Calculated properties

- low-density amorphous InGaZnO₄ (5.53 g/cm³), Ga atom (bonded to 4 O at 1.83 to 1.87 Å), defect-free, quenched sample 4: HSE06 on r2SCAN geometries (remark: such values missed their lab check; a learned potential made the glass) quadrupole coupling C_Q of ⁷¹Ga -5.5 MHz
- amorphous indium gallium zinc oxide with an atomic ratio of In:Ga:Zn = 1:3:2, Ga atom (bonded to 4 O; 3.50 Å from the defect) at an O vacancy holding one H (charge +1; as H on metal; the missing O was bonded to 3 Ga; nearest metals Ga at 1.7 Å, Ga at 2.0 Å, Ga at 2.2 Å, Ga at 3.5 Å and Ga at 3.5 Å): DFT-r2SCAN (remark: such values missed their lab check; a learned potential made the glass; the sign means little, as η is near 1) quadrupole coupling C_Q of ⁷¹Ga 18.8 MHz, field-gradient asymmetry η 0.93
- amorphous Ga2O3, Ga atom (neighbours O at 1.85, 1.91, 1.93 and 2.06 Å; H at 1.63 Å; nearest metal Ga at 2.92 Å; 1.63 Å from the defect) at an O vacancy holding two H (charge +2; as one H on metal and a hydroxyl; the missing O was bonded to 3 Ga; nearest metals Ga at 1.8 Å, Ga at 1.9 Å, Ga at 2.2 Å, Ga at 2.8 Å and Ga at 2.9 Å): LAK on r2SCAN geometries (remark: such values missed their lab check; a learned potential made the glass) quadrupole coupling C_Q of ⁷¹Ga -11.6 MHz, field-gradient asymmetry η 0.44
- amorphous In-Ga-Zn oxide (In:Ga:Zn = 1:4:1), Ga atom (bonded to 5 O at 1.87 to 2.04 Å) (the lower in coupling of 2 such), defect-free, quenched sample 1: LAK on r2SCAN geometries (remark: such values missed their lab check; a learned potential made the glass) quadrupole coupling C_Q of ⁷¹Ga -14.0 MHz